Calculated properties

BiHf2SbTi2 in I4mm, (100) facet, 7.9 Å slab; HSE; electronic density of states near the Fermi level (within about 0.2 eV): 0.720 states/eV per atom
CoMo2W2 in Cm; PET-OMat-S (machine-learned potential); formation energy from the elements: 0.17 eV/atom
La2Mn2CGe2 in C2/m; GGA-PBEsol; lowest ω_opt(Γ) (< 0 if imaginary): 94.47 cm⁻¹
alpha-Pt2Si, point defect Hf(Pt), substitution level 1/16; r²SCAN; lattice constant a: 3.999 Å; c: 5.922 Å; average bond length at the dopant site (10 nearest neighbors): 2.763 Å; ΔV/V (per-atom volumes): 2.196 %
HfK2Li2Se4 in C2/m, (010) facet, 6.0 Å slab; HSE; E_vac − E_VBM: 3.66 eV
ordered Ge0.75Si0.25 in P21/m, (110) facet, H-capped slab of thickness 10.1 Å; r²SCAN; surface formation energy with respect to the bulk and H2 molecules: 0.375 J/m^2
Heusler Cu2InTi, point defect Cu(In) (q = 0), relative to the pure elements, supercell of 32 atoms; PET-OMat-S (machine-learned potential); defect formation energy: 0.02 eV
Hf2RhAu3 in P4mm, neutral Rh-on-Au antisite (next to 5 Au and 5 Hf), 24-atom cell; r²SCAN; mean radial displacement of the defect's first coordination shell (positive outward): -0.043 Å; maximum atomic displacement in the host lattice: 0.081 Å
IrRh3, (111) film, about 11 Å thick; vdW-DF3-opt2; electronic density of states near the Fermi level (within about 0.2 eV): 1.458 states/eV per atom
Bi3S3SbTe3 in Cm, point defect V(S) (q = 0) (next to 3 Sb), relative to the pure elements, supercell of 30 atoms; r²SCAN+D3(BJ); defect formation energy: 1.50 eV
BTeZr2 in P63/mmc; r²SCAN; lowest ω_opt(Γ) (< 0 if imaginary): 90.04 cm⁻¹
Al5As3InP3 in P3m1; GGA-PBEsol; formation energy from the elements: -0.26 eV/atom
GaInLa3Ni4 in Cm; PET-OMat-S (machine-learned potential); formation energy from the elements: -0.44 eV/atom
ClCu6O8Y in Fm-3m, point defect V(Cu) (q = 0), 32-atom host supercell; HSE; electronic density of states near the Fermi level (within about 0.4 eV): 0.300 states/eV per atom
BGa2N3 in Amm2; HSE06+BSE; RI at 589 nm (incl. excitons): 2.342
In2MgRh3 in P-3m1, (10-10) facet, 3.9 Å slab; HSE; calculated band gap: 0.00 eV